Calculated properties

Task: estimate the LAK on r2SCAN geometries result for a Zn atom (bonded to 5 O; 3.90 Å from the defect) at an O vacancy holding one H (charge -1; as H on metal; the missing O was bonded to 4 Zn; nearest metals Zn at 1.7 Å, Zn at 1.7 Å, Zn at 1.9 Å, Zn at 2.3 Å and Zn at 3.2 Å) in amorphous indium-zinc oxide (1:2 In:Zn) (remark: such values missed their lab check; a learned potential made the glass; it may ionize in a larger cell; metals trap two of the electrons, and in HSE06 such forms are almost never as stable as charge +1).
Answer: ⁶⁷Zn NQCC (C_Q) 14.0 MHz

Task: estimate the finite-field PBEsol result for those unreacted O-H bonds that were held in place (3 per cell) around the step O-H* + O-MoO2Cl* → (O)2MoO2* + HCl (earlier: MoO2Cl2 binds at O-H and loses Cl as HCl) on hydroxylated m-HfO2(001) (7.6 μ-OH per nm²) (1.1 nm² supercell) (remark: not checked against measurements; the product may have lower forms; each bond is taken as a local mode).
Answer: total stretching-mode intensity IIR after the reaction step (surface-normal field) 23 km/mol

Q: What does HSE06 hybrid DFT give for a pair made of a substitutional hafnium impurity at the yttrium site and hydrogen in an interstitial position in cubic yttria (space group #206) (charge +1, spin 1/2, on the Y site with 6 O at a mean 2.28 Å, about C1 symmetry, nucleus: O with 4 Y at 2.24 to 2.32 Å and 1 H at 2.55 Å, 2.55 Å from the atom with the most spin) (remark: this charge is never the stable one)?
A: The p contribution to the site's PAW-sphere spin magnetisation is 0.039 electrons.

Task: estimate the PBEsol ΔSCF on r2SCAN+rVV10 geometries result for a surface Ga atom (bonded to 3 N, and to C of the adsorbate; 0.1 Å above the adsorbate-free surface's top heavy atom) beside intact adsorbed CO on bare (10-10) face of GaN (surface coverage 1.01 nm⁻²) (remark: its lab check passed, but had no case like this).
Answer: gallium 2p3/2 core-electron binding energy shift (ΔCEBE) from the same level in the substrate 0.35 eV

Q: What does transition-state theory on HSE06//r2SCAN+rVV10 with r2SCAN+rVV10's prefactor give for a single Si atom adsorbed on monolayer 1T-PtS2 (remark: the same calculation in r2SCAN+rVV10 missed its lab check on barriers)?
A: The k_hop per path along the easiest direction (T = 25 °C) is 2.5e+09 s⁻¹, the k_hop per path along the easiest direction (T = 100 °C) is 1.1e+10 s⁻¹, the k_hop per path along the easiest direction (T = 250 °C) is 6.2e+10 s⁻¹ and the k_hop per path along the easiest direction (T = 400 °C) is 1.6e+11 s⁻¹.

Task: estimate the HSE06 on r2SCAN geometries result for an O atom (bonded to 4 In; 2.97 Å from the defect) at interstitial H (charge +1; as a hydroxyl; nearest metals Ga at 2.7 Å, Ga at 2.7 Å, In at 2.8 Å, In at 2.8 Å and In at 3.0 Å) in non-crystalline In–Ga–Zn oxide with [In]:[Ga]:[Zn] = 4:1:1 (remark: such values missed their lab check; a learned potential made the glass).
Answer: ¹⁷O quadrupole coupling constant (C_Q) -1.66 MHz

Q: What does r2SCAN meta-GGA give for a substitutional chromium impurity at the zinc site in Zn3MgSe4 (space group #215) (alloy with an ordered atomic arrangement)?
A: The shortest Cr–Se bond length, q = +2 is 2.37 Å, the Cr off-site displacement, q = +2 is 0.02 Å, the shortest Cr–Se bond length, q = +1 is 2.45 Å, the Cr off-site displacement, q = +1 is 0.07 Å, the shortest Cr–Se bond length, q = 0 is 2.52 Å and the Cr off-site displacement, q = 0 is 0.01 Å.

Q: What does r2SCAN-D4//ωB97X-D3(BJ) give for the reaction Ta(CH3)3Cl2(g) + SiH3N(CH3)2(g) → Ta(N(CH3)2)(CH3)2Cl2(g) + SiH3CH3(g) (ligand exchange) (remark: not checked against measurements)?
A: The enthalpy of reaction at 298 K is -81.8 kJ/mol.

Q: What does optB88-vdW//rev-vdW-DF2 give for Mo(NH3)P(PF3)3* → MoP(PF3)3* + NH3* on the Mo/N-terminated β-Mo2N(001) surface (remark: the same calculation in rev-vdW-DF2 missed its lab check)?
A: The activation energy from the adsorbed reactant is 0.18 eV.

Q: What does rev-vdW-DF2//r2SCAN+rVV10 give for the etch reaction CoO(s) + 2 CH3COOH(g) → Co(CH3COO)2(g) + H2O(g) of bulk CoO crystal (space group Fm-3m) (remark: only r2SCAN+rVV10 has a lab check's verdict; another spin state is close in energy)?
A: The overall reaction energy per atom removed is 0.87 eV.

Q: What does r2SCAN+rVV10 with HSE06 band edges give for a substitutional niobium impurity at the aluminum site in AlGaSb2 (space group #115) (ordered alloy, chemical potentials referenced to the elemental phases) (remark: not checked against measurements)?
A: The formation energy for EF in the middle of the band gap is 2.16 eV and the defect charge state q (EF at midgap) is 0.00 e.

Task: estimate the harmonic transition-state theory on rev-vdW-DF2 result for SiCl2F* dissociation to SiClF* + Cl* on the Ti5Si3(0001) surface exposing both Si and Ti (remark: this method missed its lab check on barriers; the program warned about an electronic state).
Answer: lg(k_fwd/s⁻¹) at 200 °C 4.8, lg(k_fwd/s⁻¹) at 300 °C 6.2, lg(k_fwd/s⁻¹) at 400 °C 7.1 and common logarithm of the rate constant of the back reaction in s⁻¹ per site, at 300 °C and unit coverages -5.6

Task: estimate the r2SCAN+rVV10 result for the reaction Sn* + F* + CH3SH(g) → Sn(SCH3)* + HF(g) at a top Sn atom (originally bonded to 5 O and 1 F) on fluorinated rutile SnO2(110) (9.3 F/nm²) (surface unit cell of 1.29 nm²) (remark: not checked against measurements; a structure isn't fully relaxed; its electronic state is in doubt; sensitive to the slab's thickness).
Answer: reaction energy for uptake of the ligand -0.08 eV

Task: estimate the HSE06 hybrid DFT result for Ca on Al's site next to Hf on Al's site in alpha-Al2O3 (space group R-3c) (charge +2, spin 1, about C1 symmetry, nucleus: O with 4 Al at 1.87 to 2.20 Å and 1 O at 2.14 Å, with the most spin).
Answer: ¹⁷O A_iso -28.3 MHz, ¹⁷O anisotropic hfi parameter (A∥ − a)/2 -43.0 MHz, ¹⁷O nuclear quadrupole coupling e²Qq/h -8.99 MHz, EFG asymmetry parameter η 0.36, ∫(ρ↑ − ρ↓) dV over the atom's Voronoi cell 0.524 electrons and s-projected spin magnetization within the atom's PAW sphere 0.011 electrons

Q: What does rev-vdW-DF2 give for the reaction Co(CO)3(NO)* → Co(CO)3* + NO* on Co/Si-terminated CoSi(100) precovered with 13.7 Si per nm² (1.17 nm² cell) (remark: this method missed its lab check on clean surfaces' barriers; the surface itself rearranges)?
A: The transition-state energy referenced to the vapour-phase reactant is -1.36 eV.

Task: estimate the HSE06-D3(BJ)//r2SCAN+rVV10 result for the reaction NH3(g) → NH2* + H* (dissociative adsorption; NH2 goes to the Ge atom and H to the Sn atom) at the two atoms of one dimer (bare Ge and bare Sn) on otherwise H-passivated Ge(001)-2×1 surface (surface cell area 2.56 nm²) (remark: r2SCAN+rVV10 missed its lab check on barriers).
Answer: forward reaction barrier from the adsorbed state 1.69 eV, energy of the transition state above the separated reactants 0.56 eV and energy barrier of the reverse step 1.26 eV

Task: estimate the rev-vdW-DF2 result for the reaction HfH(cyclo[CCHCHCHCH])Cp(NH)Cl* → HfH(cyclo[CCHCHCHCH])Cp(NH)* + Cl* on Hf/N-terminated HfN(100).
Answer: Hf-Cl bond length in the transition state (breaking bond) 3.73 Å, magnitude of the imaginary frequency at the transition state in the rigid-slab approximation 36 cm⁻¹, net QTAIM charge on the adsorbate in the transition state -2.04 e and zero-point energy correction to the forward activation energy -0.01 eV

Q: What does HSE06-D3(BJ)//r2SCAN+rVV10 give for the reaction NH3(g) + CH3* → NH2* + CH4(g) (exchange with a surface group; the molecule's H atom bonds to the surface group's C atom, and the rest of the molecule stays on the surface) at a surface Ga atom on clean GaN(10-10) but for one Si atom in the closest like top site not directly bonded to the site (adjacent N-H group, surface supercell of 1.32 nm²) (remark: not checked against measurements)?
A: The adsorption energy before reaction (negative if bound) is -1.96 eV, the reaction energy ΔE, separated reactants → separated products is -0.98 eV, the reaction energy to the adsorbed product state, referenced to the separated reactants, before desorption is -1.31 eV and the desorption energy E_des (gaseous product) is 0.33 eV.

Q: What does r2SCAN meta-GGA give for a pair made of a substitutional hafnium impurity at the zirconium site and a substitutional niobium impurity at the zirconium site in monoclinic zirconium dioxide (space group #14) (q = +1)?
A: The Bader effective charge of an individual Zr atom at a distance of 3.0 Å from the defect center is 2.67 e, the Bader effective charge of an individual O atom at a distance of 3.2 Å from the defect center is -1.30 e, the Bader effective charge of an individual Zr atom at a distance of 3.7 Å from the defect center is 2.67 e, the Bader effective charge of an individual O atom at a distance of 3.8 Å from the defect center is -1.22 e, the average Bader charge of 2 O atoms 3.9 Å from the defect center is -1.33 e and the Bader effective charge of an individual O atom at a distance of 4.0 Å from the defect center is -1.32 e.

Task: estimate the G0W0@ωB97X-D3(BJ)//ωB97X-D3(BJ) result for gaseous GeH (name: germylidyne radical) (remark: not checked against measurements).
Answer: binding energy of occupied level 1 counted down from the HOMO, degenerate levels counted once 7.7 eV, binding energy of occupied level 2 counted down from the HOMO, degenerate levels counted once 10.1 eV, binding energy of occupied level 3 counted down from the HOMO, degenerate levels counted once 10.5 eV, binding energy of occupied level 4 counted down from the HOMO, degenerate levels counted once 16.1 eV and binding energy of occupied level 5 counted down from the HOMO, degenerate levels counted once 16.8 eV

Q: What does r2SCAN+rVV10 on rev-vdW-DF2 geometries give for an ordered monolayer of the carboxylic acid C5H10O2 (R-COOH → RCOO* + H*, R = butyl, H* on a surface anion) on bare RuO2(110) (2.55 molecules per nm², 1 per cell) (remark: not checked against measurements; r2SCAN+rVV10's magnetism here may be an artefact; without spin, though the layer may be magnetic)?
A: The per-molecule reaction energy ΔEr (from the uncoated surface and gaseous reactant, ΔEr < 0 favorable) is -3.28 eV.

Task: estimate the r2SCAN on r2SCAN+rVV10 geometries result for a Mg atom (bonded to 7 C, and to N of the surface) of intact adsorbed MgCp2 on clean cubic TaN(100) in a distorted geometry (surface coverage 0.65 nm⁻²) (remark: the thin slab distorts; the surface is metastable, as it has a lower form; partly dissociated, with a bond stretched by over 18%).
Answer: ground-state Bader charge of Mg 1.65 e, Bader charge on Mg in the core-hole state, including the charge of the hole 2.05 e and adsorbate's uptake of Bader electrons in response to core ionisation (overstates the charge transfer) 0.66

Task: estimate the PBEsol on r2SCAN geometries result for one impact of a neutral 25 eV H atom on F-terminated Si(100)-(2×1) (one F per dimer atom) (normal incidence, aim point 0.1 Å from the highest-lying Si, line–atom distances 0.59 Å (F, 1.5 Å above top) and 0.10 Å (Si, at top), 0 K slab, at the peak of the force on the projectile) (remark: not checked against measurements; the pseudopotentials make the closest collision's repulsion too low; one trajectory, not a mean).
Answer: potential energy V (zero for the slab at rest with the projectile far away) 18.42 eV

Q: What does rev-vdW-DF2 give for CH3C(C)NH/Pt(111)?
A: The sum of net atomic Bader charges over the adsorbate is -0.11 e, the adsorption-induced work function shift Δφ for a surface area of 1.29 nm² per adsorbate is -1.11 eV and the top harmonic vibrational frequency of the adsorbed species is 3413 cm⁻¹.

Task: estimate the HSE06+D3(BJ)//r2SCAN+rVV10 result for a cluster of 2 Mo atoms on the clean β-Si3N4(0001) surface (putative global minimum, unreacted with the surface) (remark: the same calculation in r2SCAN+rVV10 missed its lab check; an atom lies within the surface; the intact adatom is only metastable; the surface is metastable, as it has a lower form).
Answer: cluster binding energy per atom vs. separated adatoms on the surface (positive = bound) -0.06 eV and binding energy of one atom to the rest of the adsorbed cluster, relative to an isolated adatom (positive if bound) -0.11 eV

Task: estimate the r2SCAN with semicore states result for an In atom (bonded to 6 O at 2.14 to 2.28 Å) in non-crystalline In–Ga–Zn oxide with [In]:[Ga]:[Zn] = 2:1:1 (quenched sample no. 8, free of defects) (remark: such values missed their lab check, which had only other elements; a learned potential made the glass).
Answer: ¹¹⁵In NMR quadrupolar coupling parameter C_Q -157 MHz

Q: What does DFT (PBEsol) give for the band of the bend of CH bonded to two C and Ru (mixed with the C-C stretch of CH bonded to two C and Ru; twist of CH2 bonded to two C; the 2nd highest in wavenumber of 5 such; 4 modes per cell) at the reacting site after the step Ru(EtCp)2 → C14H17Ru* + H* (Ru(EtCp)2 dissociates at a C-H bond of an ethyl's CH3) on bare Ir(111) (1.0 nm² cell) (remark: such values missed their lab check in r2SCAN+rVV10; the product may have lower forms)?
A: The harmonic freq. (intensity-weighted avg.) is 1213 cm⁻¹.

Q: What does DFT (PBEsol) give for molybdenum in an interstitial position in α-quartz germania (most stable configuration on the diffusion path) (remark: a rival form or path lies close; the supercell may bias an open shell's anisotropy; not checked against measurements)?
A: The lowest diagonal component of the elastic dipole tensor in its principal axes, for charge state +2 and a Fermi level at the valence band edge (positive if it swells the crystal) is 2.6 eV, the intermediate principal value of the force dipole tensor (elastic dipole, positive for dilation of the crystal) in the +2 charge state, EF at the valence band top is 5.8 eV and the maximum eigenvalue of the elastic dipole tensor Pij for q = +2 and EF = E_VBM (positive = expansive) is 8.8 eV.

Task: estimate the r2SCAN meta-GGA result for the V_Si–N complex in vanadium disilicide (space group #180) (vacancy creation plus N insertion beside 1 Si and 3 V, NH3 dissociating to supply N and give off H2, removed Si at the pure element's chemical potential) (remark: not checked against measurements).
Answer: energy of solution ΔE_sol (ZPE not included) 3.56 eV and solution energy E_sol including zero-point energy 3.13 eV

Q: What does RPBE on r2SCAN geometries give for K on Ti's site in TiN (space group Fm-3m) (remark: not checked against measurements)?
A: The K impurity formation energy, referenced to bulk K and bulk Ti is 6.85 eV.

Q: What does PBEsol on HSE06 geometries give for a substitutional cadmium impurity at the gallium site in beta-gallium(III) oxide (space group #12) (charge 0, spin 1/2, on the Ga site with 6 O at a mean 2.00 Å, about C1 symmetry, nucleus: O with 3 Ga at 1.85 to 2.05 Å and 1 Cd at 2.21 Å, 3.07 Å from the atom with the most spin)?
A: The ¹⁷O A_iso is -1.75 MHz, the ¹⁷O anisotropic hfi parameter (A∥ − a)/2 is -7.50 MHz, the ¹⁷O nuclear quadrupole coupling e²Qq/h is -2.71 MHz and the ∫(ρ↑ − ρ↓) dV over the atom's Voronoi cell is 0.046 electrons.

Task: estimate the r2SCAN+rVV10 result for the etch step (*Ge)(*Si)(*SiH)GeH + H2O(g) → (*Ge)(*Si)GeH(OH) + *SiH2 (H2O breaking the Ge-Si dimer bond) on Si0.5Ge0.5(100)(2×1) with two H per dimer (one on each atom) (at the Ge initially bonded to H (1.54 Å), Si (2.40 Å), Si (2.46 Å) and Ge (2.44 Å), breaking its 2.46 Å bond, 1.22 nm² cell) (remark: one random arrangement of the alloy).
Answer: μ⊥(TS) − μ⊥(initial surface) per cell, positive toward the vacuum 0.13 e Å, transition-state Hirshfeld charge of the reacting germanium atom 0.16 e, transition-state Hirshfeld charge of the reacting silicon atom -0.03 e, transition-state Hirshfeld charge of the reacting oxygen atom -0.19 e, transition-state Hirshfeld charge of the reacting hydrogen atom 0.10 e and Δμ⊥ per cell (initial surface → adsorbed products, outward positive) 0.05 e Å